First-principles data

Compound  Space group  Theory  Result
BaLaCuO4  I4mm  HSE06 hybrid DFT  calculated least direct gap 1.91 eV
RuHCl5  C2/c  r2SCAN+rVV10  calculated least direct gap 0.82 eV
Cs2SrCaAs2  P-4m2  HSE06 hybrid DFT  calculated least direct gap 2.12 eV; calculated band gap with spin-orbit coupling 1.93 eV
Ag3BrF5  C2/m  HSE06 hybrid DFT  calculated least direct gap 1.02 eV
PtSiSb  Pbca  HSE06 hybrid DFT  calculated least direct gap 0.59 eV; calculated band gap with spin-orbit coupling 0.41 eV; calculated least direct gap with spin-orbit coupling 0.58 eV
Tl5At3Br2  C2/m  r2SCAN+rVV10  calculated least direct gap 1.91 eV; calculated band gap with spin-orbit coupling 1.25 eV; calculated least direct gap with spin-orbit coupling 1.25 eV
Fr2GdAgCl6  Fm-3m  HSE06 hybrid DFT  calculated least direct gap 5.43 eV; calculated band gap with spin-orbit coupling 4.96 eV
TlCdBr3  Pnma  HSE06 hybrid DFT  calculated least direct gap 3.64 eV; calculated band gap with spin-orbit coupling 3.29 eV; calculated least direct gap with spin-orbit coupling 3.55 eV
CaLaFeSbO6  P1  HSE06 hybrid DFT  calculated least direct gap 2.71 eV; calculated band gap with spin-orbit coupling 2.71 eV
K2MoBrCl6  P1  r2SCAN+U+rVV10  calculated least direct gap 0.95 eV
SrAu2(SO4)4  C2/m  HSE06 hybrid DFT  calculated least direct gap 3.62 eV; calculated band gap with spin-orbit coupling 3.68 eV; calculated least direct gap with spin-orbit coupling 3.69 eV
Cu2OCl2  Fddd  HSE06 hybrid DFT  calculated least direct gap 3.14 eV